r²SCAN+rVV10 gives polar o-Hf₀.₅Zr₀.₅O₂ with 6.25% of the cations replaced by Gd and 1.56% of the O sites left vacant as compensation (ε = -3% (biaxial), (111) film, Hf₁₅Zr₁₅Gd₂O₆₃ SQS supercell, uniform P reversal, spacer and polar layers trading places) a mean anion displacement relative to the cations of 0.569 Å and a path-averaged Z* per anion of -1.97 e. r²SCAN+rVV10 predicts that polar Pca2₁ HfO₂ with cation-site V and anion-site N fractions of 3.12% and 1.56% respectively (zero stress, one Hf₃₁VO₆₃N SQS supercell, coherent switching path through the t-phase) (remark: the tetragonal structure is distorted) has a mean anion displacement relative to the cations of 0.550 Å and a path-averaged Z* per anion of -1.94 e. r²SCAN+rVV10 gives the noncentrosymmetric orthorhombic Pca2₁ polymorph of HfO₂ ((101)-oriented layer strained biaxially by -1%, whole-crystal polarization flip where former spacer layers turn polar and former polar layers turn into spacers) a mean anion displacement relative to the cations of 0.586 Å and a path-averaged Z* per anion of -1.95 e. r²SCAN+rVV10 predicts that polar o-ZrO₂ with 3.12% of the cations replaced by Ca and 1.56% of the O sites left vacant as compensation (+3% biaxially strained (001) film, disorder represented by a single Zr₃₁CaO₆₃ SQS, concerted polarization flip via Pbcm as the oxygens pass between cations from one side of their plane to the other) has a mean anion displacement relative to the cations of 0.774 Å and a path-averaged Z* per anion of -2.08 e.